First-principles data

In3PAs2 in P3m1, No. 156 (P3m1 order with 33% unlike pairs) was studied in PBE+D3, where its ΔE vs. P63mc order equals -0.070 meV per atom.
MoVP2I2 in P-6m2, No. 187 (at 0.5 GPa) was studied in rev-vdW-DF2, where its ΔV/V_0 equals -1.640 %.
Within PET-OMat-S (machine-learned potential), PdPtF6 in R-3, No. 148 is found to have a second-order elastic constant C44 of 30.86 GPa.
Within r²SCAN, NbMoSe3Te in P3m1 (+0.8% biaxial strain in the (0001) plane) is found to have an average DOS within approximately ±0.2 eV of the Fermi level of 0.558 states/eV per atom.